Computed values

PET-OMAD-S (machine-learned potential) run on monoclinic In4MgS3 (P2/c) (remark: without LO-TO splitting) finished: maximum zone-center phonon frequency (no LO-TO splitting) = 234 cm^-1
rSCAN run on tetragonal Ba3O8Pb5 (I4mm) finished: onset of the high-absorption region (α ≥ 10/μm) = 2.818 eV, reflectance at 589 nm = 21.70 %, index of refraction at 589 nm = 2.744, k (589 nm) = 0.006, index of refraction at 193 nm = 1.599, k (193 nm) = 1.578
GGA-PBEsol run on Ga5AsSb4 (I-4), +0.75% biaxial strain in the (110) plane finished: mean atomic volume = 27.5 Å3/atom
HSE run on monoclinic Ge2H6KRb (Pm) finished: lattice parameter a = 4.921 Å, unit cell dimension b = 5.568 Å, unit cell dimension c = 7.163 Å, mass density = 2.485 g/cm^3, average nearest-neighbor distance ⟨dNN⟩ = 1.875 Å, interaxial angle β in the conventional cell = 110.1 deg